Calculated properties

[SevenNet-0 (machine-learned potential)] LaBiAl2O6 (#164) (remark: without LO-TO splitting): top optical phonon = 824 cm-1